DFT results

Compound	Space group	Method	Calculated band gap with spin-orbit coupling [eV]
Li2Mg12InGaS16	P4/mmm	HSE06 hybrid DFT	2.61
Cs₁₂Ag₅BiCuTa₅Te₂₄	F222, No. 22	HSE06 hybrid DFT	0.88
YMg₅Zn₁₄O(OH)₂₀F₁₉	P1, No. 1	HSE06 hybrid DFT	5.02
SnP₂N₄	Cmm2, No. 35	HSE06 hybrid DFT	3.77